First-principles data

DFT (r2SCAN) run on Pt2NiAg (space group R-3m), (11-20) surface, 6.8 Å film finished: mean NN distance = 2.590 Å, distance between the top and bottom atomic planes of the slab = 5.810 Å, shortest interatomic distance = 2.488 Å
hybrid DFT (HSE06) run on Sn2Pb3S3Se2 (space group No. 107), (110) facet, t_film = 5.9 Å finished: mean NN distance = 2.658 Å, distance between the top and bottom atomic planes of the slab = 2.940 Å, shortest interatomic distance = 2.550 Å
DFT (PBEsol) run on Ru2WSi, (110) film, ~8 Å thick, indexed on the ordered crystal's axes, outermost Ru replaced by Ni finished: mean NN distance = 2.403 Å, separation of the outermost nuclei along the surface normal = 6.251 Å, separation between a replacement atom and the closest atom in the rest of the thin film = 2.249 Å
hybrid DFT (HSE06) run on Al2GaN3 (space group No. 12), (100) facet, t_film = 12.3 Å finished: mean NN distance = 2.020 Å, distance between the top and bottom atomic planes of the slab = 10.25 Å, shortest interatomic distance = 1.977 Å
DFT (r2SCAN) run on MoTaN2 (space group No. 187), (11-20) facet, t_film = 5.7 Å finished: mean NN distance = 2.057 Å, distance between the top and bottom atomic planes of the slab = 4.110 Å, shortest interatomic distance = 1.992 Å
DFT (PBEsol) run on ZnRhRuTi, (110) film, thickness of about 9 Å, with substitution of the outermost Rh by Ir finished: mean NN distance = 2.540 Å, separation of the outermost nuclei along the surface normal = 6.807 Å, separation between a replacement atom and the closest atom in the rest of the thin film = 2.513 Å
DFT (PBEsol) run on Ti4Nb3Pt2, (10-10) film, about 8 Å thick (on the ordered crystal's own axes), with Pd for the outermost Pt finished: mean NN distance = 2.610 Å, separation of the outermost nuclei along the surface normal = 6.154 Å, separation between a replacement atom and the closest atom in the rest of the thin film = 2.562 Å
DFT (r2SCAN) run on Al2B3As3Sb2 (space group Imm2), (010) surface, 5.6 Å film finished: mean NN distance = 2.194 Å, distance between the top and bottom atomic planes of the slab = 4.410 Å, shortest interatomic distance = 1.683 Å
hybrid DFT (HSE06) run on Rb2CdZn2S4 (space group C2/m), (010) surface, 5.8 Å film finished: mean NN distance = 2.527 Å, distance between the top and bottom atomic planes of the slab = 4.556 Å, shortest interatomic distance = 2.147 Å
r²SCAN+rVV10 run on Sn2CdO2Br2 (space group No. 12), sheet, 2L finished: mean NN distance = 2.343 Å, separation of the outermost nuclei along the surface normal = 10.73 Å, average interlayer distance d = 6.742 Å
DFT (r2SCAN) run on Cd2NaCsSb2 (space group No. 164), (11-20) facet, t_film = 7.3 Å finished: mean NN distance = 3.058 Å, distance between the top and bottom atomic planes of the slab = 5.529 Å, shortest interatomic distance = 2.797 Å
DFT (r2SCAN) run on bcc Na, (111) facet, t_film = 9.6 Å finished: mean NN distance = 3.506 Å, distance between the top and bottom atomic planes of the slab = 8.216 Å, shortest interatomic distance = 3.458 Å